Calculated properties

SnNiY (P31m, No. 157), Sn-site Al (Al_Sn), substituted fraction x = 1/9
functional: PBEsol
DOS within ~0.4 eV of EF: 0.491 states/eV per atom